| Formula | Space group | Functional | Remark | Result |
|---|---|---|---|---|
| triclinic C2F6Hg2O6S2 | P-1, No. 2 | SevenNet-0+D3(BJ) (machine-learned potential) | without LO-TO splitting | highest zone-center phonon 1169 cm-1 |
| triclinic C14H10B2Cl4O4 | P-1, No. 2 | rVV10 | doubtful | electron effective mass 3.99 m_e |